Simulation summary

When the (001) surface of SrI2-type EuI2 (8.1 Å film) is calculated with HSE, the net spin moment is 2.33 μ_B/atom.

We ran WC on Fe4Si3Ge5 (space group C2) (remark: doubtful: it includes the strain energy of another functional's geometry) and found that its mixing energy relative to FeGe2 and FeSi2 in the P42/mnm structure is 14.41 meV per atom.

When MgAlB4 (space group P6/mmm) is calculated with WC, the near-Fermi-level density of states (DOS, window half-width ≈ 0.4 eV) is 0.120 states/eV per atom.

When neutral V(Zn) (site 3 of 5) in Mg2HgZn5S8 (space group P3m1) (64-atom cell, from the pure elements) is calculated with vdW-DF (remark: doubtful: it includes the strain energy of another functional's geometry), the defect formation energy is 4.08 eV.

When MnAt2 (space group C2/m) is calculated with HSE, the computed maximum gap around the Fermi energy is 2.765 eV, the computed E_LUMO − E_HOMO is 2.765 eV and the maximum local spin moment is 4.703 μ_B.

We ran HSE on the (100) surface of Pt2Sn (space group I4/mmm) (9.8 Å film) and found that its work function Φ is 4.83 eV.

We ran r2SCAN+SOC on Si substituting for Ga (site 1 of 2) in Ga3Al5As8 (space group Pmm2) (1 in 6) and found that its computed maximum gap around the Fermi energy is 1.243 eV and its computed E_LUMO − E_HOMO is 0.000 eV.

When Li4Tl2Al2Se5S3 (space group P1) is calculated with B1WC, the computed Eg is 2.60 eV.

When the (110) surface of Ag9Cu (space group P4/m) (18.0 Å film) is calculated with DFT-LDA, the work function Φ is 4.26 eV.

We ran GGA-PBEsol on RhCuSe4 (space group P2/m) (remark: without LO-TO splitting) and found that its highest phonon wavenumber at q = 0 (without LO–TO splitting) is 272 cm^-1.

When neutral V(Br) (site 2 of 2) in Cu2HgBr3I (space group Cm) (35-atom cell) is calculated with r²SCAN, the total magnetization of the cell is 0.999 μ_B and the maximum local spin moment is 0.122 μ_B.

When Ti(Sc) in ScGeTaO6 (space group P42nm) (1 in 4) is calculated with HSE12 (remark: doubtful), the computed maximum gap around the Fermi energy is 2.437 eV.

We ran BLYP on a neutral H interstitial in BaIrSbO6 (space group P312) (27-atom cell) and found that its total magnetization of the cell is 5 μ_B and its maximum local spin moment is 0.978 μ_B.

When neutral H(i) in WMo2Se2Te4 (space group P-6m2) (36-atom cell) is calculated with DFT-LDA (remark: doubtful), the total magnetization of the cell is 0.001 μ_B and the maximum local spin moment is 0.000 μ_B.

When the (110) surface of Nb3Ni2 (space group I4/mmm) (4.5 Å film) is calculated with HSE, the near-Fermi-level density of states (DOS, window half-width ≈ 0.2 eV) is 0.728 states/eV per atom.

When S(O) (site 3 of 4) in gamma-Y2Si2O7 (3.57% S) is calculated with r2SCANh (remark: doubtful: the cell isn't fully relaxed), the computed maximum gap around the Fermi energy is 5.968 eV and the computed E_LUMO − E_HOMO is 5.968 eV.

When a slab model of the (001) surface of Ni2AuCu8 (about 11 Å thick (on the ordered crystal's own axes), with Pt for the outermost Cu) is calculated with r²SCAN, the near-Fermi-level density of states (DOS, window half-width ≈ 0.2 eV) is 0.546 states/eV per atom.

When Te(P) (site 3 of 4) in Hf4Ni3P8 (space group P-4m2) (12.5% Te) is calculated with GGA-PBEsol, the near-Fermi-level density of states (DOS, window half-width ≈ 0.4 eV) is 0.403 states/eV per atom.

When neutral Se(Sb) in SbSeCl (space group P21/m) (24-atom cell) is calculated with TASK, the total magnetization of the cell is 0.992 μ_B and the maximum local spin moment is 0.293 μ_B.

When a neutral Ge-on-Si antisite (site 6 of 8) in SnGeSi8 (space group P1) (30-atom cell, from the pure elements) is calculated with HSE (remark: doubtful: it includes the strain energy of another functional's geometry), the defect formation energy is 0.00 eV.

When PtF3 (space group P321) is calculated with GGA-PBEsol, the formation energy is -1.05 eV/atom.

We ran r2SCAN+SOC on FrGaP (space group Immm) and found that its near-Fermi-level density of states (DOS, window half-width ≈ 0.2 eV) is 0.216 states/eV per atom.

We ran r²SCAN on V7Cr (space group I4/mmm) and found that its mean atomic volume is 13.0 Å3/atom.

When Sb(Te) (site 3 of 7) in HgZn7SeTe7 (space group Pm) (1 in 14) is calculated with HSE (remark: doubtful), the total magnetization of the cell is 0.000 μ_B and the maximum local spin moment is 0.000 μ_B.

When Pt substituting for Ag in AgCu6 (space group I4/mmm) (1 in 5) is calculated with SevenNet-0 (machine-learned potential), the substitutional energy is -0.57 eV.

We ran PET-OMat-S (machine-learned potential) on neutral V(Te) (3-fold site) in Ti4SnTe8 (space group I-4m2) (26-atom cell, from the pure elements) and found that its defect formation energy is 2.94 eV.

When Au(Ir) in MgIrZn (space group Imma) (25% Au) is calculated with HSE12, the near-Fermi-level density of states (DOS, window half-width ≈ 0.4 eV) is 0.278 states/eV per atom.

We ran PET-OMat-S (machine-learned potential) on a neutral Fe vacancy in Fe4PtNi3 (space group P4/mmm) (32-atom cell, from the pure elements) and found that its defect formation energy is 1.69 eV.

We ran SCAN+rVV10 on Zr substituting for Hf (6-fold site) in Hf10VSnSb4 (space group C2) (1 in 20) and found that its near-Fermi-level density of states (DOS, window half-width ≈ 0.4 eV) is 0.760 states/eV per atom.

When a freestanding sheet of MoTe2 (space group P-6m2) (4 layers) is calculated with revTPSS, the ionization energy is 4.96 eV. Experimentally, MoTe2 (P63/mmc) has an ionisation energy of 4.9 eV ((0001) face, photoemission).

When neutral C(Sn) in SnSi5C6 (space group Pmm2) (72-atom cell) is calculated with r²SCAN, the average outward movement of the atoms coordinating the defect site is -0.388 angstrom and the maximum atomic displacement in the host lattice is 0.408 angstrom.

When the (10-10) surface of Mn2ZnC (space group P63/mmc) (7.3 Å film) is calculated with HSE (remark: doubtful), the spin polarization ratio near the Fermi energy is -12.60 %.